Simulation summary

When gaseous Cu(MeCp)2 (name: bis(methylcyclopentadienyl)copper) is calculated with r2SCAN-D4//ωB97X-D3(BJ) (remark: not checked against measurements), the vertical ionisation energy (VIE) is 6.68 eV, the vertical electron affinity EA_v is 1.35 eV and the AEA is 1.72 eV. When the etch step Cl2(g) → Cl (held as an anion, near the surface but with no covalent bond to it) + Cl (on 1 Se) (Cl2 breaking its Cl-Cl bond) on monolayer WSe2 (1.51 nm² surface cell) is calculated with rev-vdW-DF2//r2SCAN+rVV10 (remark: not checked against measurements), the energy of adsorption before reaction (negative = favourable) is -0.32 eV and the reaction energy from separated reactants to product is 0.48 eV. When a near-interface oxygen vacancy at the Al₂O₃/In₀.₅Ga₀.₅As(001) interface with cation termination (2.0 Å into the amorphous Al2O3 from interface 1, the upper cation-terminated (001) face of In0.5Ga0.5As against Al2O3, total charge 0, reaction: the O vacancy + H2 → 2 H on its cations) is calculated with HISS (remark: one path at one site in one model; not checked against measurements), the forward activation energy is 0.70 eV, the reverse reaction barrier is 2.08 eV and the ΔE_rxn is -1.38 eV. We ran DFT (r2SCAN) on Er on Hf's site in HfSiO4 (space group I41/amd) and found that its Bader charge of the Er atom in charge state -1 is 2.27 e. We ran DFT (r2SCAN) on an In atom (bonded to 5 O; 2.86 Å from the defect) at interstitial H (charge +1; as a hydroxyl; nearest metals Zn at 2.2 Å, Zn at 2.6 Å, Ga at 2.7 Å, Ga at 2.8 Å and In at 2.9 Å) in In-Ga-Zn oxide (amorphous, 1:2:1 metal atomic ratio) (remark: not checked against measurements; a learned potential made the glass; without the cell's charged background, about 0.2 eV higher per unit of positive charge; with the core hole its sign may differ) and found that its initial-state In 1s core-level binding energy shift relative to the In average in the defect-free film is 0.58 eV and its In 1s binding energy shift in the initial-state approximation, relative to the same atom without the defect is 0.18 eV. We ran DD-r2SCAN on the (V_N + Be_Al) complex in wurtzite aluminum nitride (space group P6₃mc, #186) (net magnetization 0 μB (q = 0), 1 μB (q = -1)) (remark: such values missed their lab check) and found that its lattice relaxation energy in charge state 0, starting from the relaxed structure of charge state -1 is 0.88 eV, its Huang–Rhys S of the final charge state 0 after a vertical transition at the geometry of charge state -1 is 16, its effective phonon frequency ħΩ for charge state 0 in the 0/-1 configuration coordinate diagram is 48 meV, its lattice relaxation energy in charge state -1, starting from the relaxed structure of charge state 0 is 0.86 eV, its Huang–Rhys S of the final charge state -1 after a vertical transition at the geometry of charge state 0 is 15 and its effective phonon frequency ħΩ for charge state -1 in the 0/-1 configuration coordinate diagram is 50 meV. When an O atom (in Cl2MoO2; bonded to Mo; accepting an H bond from O) of reacted MoO2Cl2 (split into Cl2MoO (on O) and O (on Si)) on Si(111)–OH (one Si–OH bond on each surface Si) (surface coverage 0.87 nm⁻²) is calculated with PBEsol ΔSCF on r2SCAN+rVV10 geometries (remark: its lab check passed, but had no case like this; an idealized termination; other products may be lower; less sure, as electrons probably drifted into a level that the hole pulls down), the O 1s core ionization energy (relative to the vacuum level of the surface with no adsorbate, calibrated using one experimental peak) is 535.40 eV. We ran DFT (PBEsol) on the band of the bend of OH bonded to Al and In (mixed with the bend of OH bonded to two Zn; the lower in wavenumber of 2 such; one mode per cell) at the reacting site before the step O-AlCl2* + H2O → O-AlCl(OH)* + HCl (earlier: AlCl3 monomer binds at O-H and loses Cl as HCl) on amorphous InGaZnO₄ slab bearing 6.9 OH per square nanometer of surface (cell area 1.2 nm²) (remark: not checked against measurements; one small patch, and a learned potential made the glass) and found that its infrared band strength per cell for out-of-plane polarisation is 48 km/mol. When an unsupported 6-cation-layer slab model of the rutile (P42/mnm) GeO₂ (100) surface (double-sided adsorption, 3 HF per side per (2×2) cell of 51 Å²) is calculated with r2SCAN+rVV10 (remark: not checked against measurements; sensitive to the arrangement of H), the mean bond length of F bound to 1 cation (at the face with the lower vacuum level) is 1.78 Å, the mean Bader charge of F bound to 1 cation (at the face with the lower vacuum level) is -0.74 e, the avg. O bond length (O CN = 2, lower-E_vac side) is 1.79 Å, the average Bader charge of O bonded to 2 cations at the surface with the lower vacuum level is -1.17 e, the avg. O bond length (O CN = 3, lower-E_vac side) is 1.89 Å and the average Bader charge of O bonded to 3 cations at the surface with the lower vacuum level is -1.29 e. When Ru(Me-amd)2(CO)2 adsorbed on Ru(10-15) precovered with 17.7 Si per nm² (1.69 nm² cell, Me-amd: N,N'-dimethylacetamidinate) is calculated with r2SCAN+rVV10//rev-vdW-DF2 (remark: the same calculation in rev-vdW-DF2 missed its lab check on clean surfaces; an adsorbed state may be short-lived; the layer is metastable; the clean surface was searched harder than the layer; it binds differently on the clean surface), the E_ads − E_ads(clean surface), positive if weaker is 3.48 eV. We ran rev-vdW-DF2 on a parallel bilayer of GaSe-type AlS sliding from AbbA BccB to AbbA CaaC stacking (sites lettered from the bottom, anions in capitals) (remark: not checked against measurements) and found that its lattice parameter fixed to that of the isolated monolayer is 3.566 Å, its change in electrostatic potential difference across the slab (vacuum above minus vacuum below) is -18.3 mV, its 2D ferroelectric polarization (half the magnitude of the out-of-plane dipole change per area on switching) is 0.081 pC/m, its critical shear stress for interlayer sliding is 275 MPa, its 2D elastic stiffness c11 (single layer) is 87.2 N/m and its 2D elastic stiffness c12 (single layer) is 21.2 N/m. When the (V_Ni + Ge_Ni) complex in fcc nickel (at the energy minimum of the migration path) is calculated with DFT (PBEsol) (remark: the same calculation in RPBE missed its lab check), the defect relaxation volume is -1.6 Å3. We ran HSE06 on r2SCAN+rVV10 geometries on 2H-MoTe₂ (space group P63/mmc) doped with 1.6×10²¹ cm⁻³ iodine occupying 6.25% of the tellurium sites (bulk layered material, dopants in the neutral charge state, periodically repeated, pristine-host r2SCAN+rVV10 cell, 3m point symmetry at the dopant site, without SOC) (remark: not checked against measurements; another form is close in energy, and other methods may prefer it; its carriers are neither clearly free nor bound) and found that its energy shift of the top of the valence band on doping, with the cores of the host atoms lined up is -0.083 eV, its valence-band-edge spectral weight after doping is 93 % and its proportion of the VBM wavefunction residing on I is 0.4 %. We ran r2SCAN+rVV10 on the band of the Mo-N stretch of NH2 bonded to Mo (one mode per cell) at the reacting site after the step N-MoF5* + NH3 → N-MoF4(NH2)* + HF (earlier: MoF6 binds at N-H and loses F as HF; one surface proton had also moved) on β-Si3N4(0001) with 6.0 NH2 and 6.0 NH per nm² (1.5 nm² cell) (remark: the product may have lower forms) and found that its relative contribution of the named vibration to the band is 73 %. When the reaction F* + H* → HF(g) (recombinative desorption) at the two atoms of one dimer (Ge-F and Sn-H) on Ge(001)-(2×1):Cl surface, apart from the reacting sites (2.56 nm² surface cell) is calculated with transition-state theory on rev-vdW-DF2//r2SCAN+rVV10 (remark: r2SCAN+rVV10 missed its lab check on barriers), the log10 of k in 1/s for the activated step at a temperature of 300 °C is 1.3, the log10 of k in 1/s for the activated step at a temperature of 400 °C is 3.0 and the log10 of k in 1/s for the activated step at a temperature of 500 °C is 4.3. We ran r2SCAN+rVV10 on O2 adsorbed on Ge(111), with one H on each top Ge atom (coverage 0.80 per nm², intact) (remark: at best metastable, as a reacted form is lower in r2SCAN+rVV10) and found that its net atoms-in-molecules (Bader) charge on the adsorbate is -0.01 e, its shift in the local vacuum level above the surface upon adsorption is -0.01 eV and its absolute Hirshfeld spin moment of the adsorbate is 1.99 μB.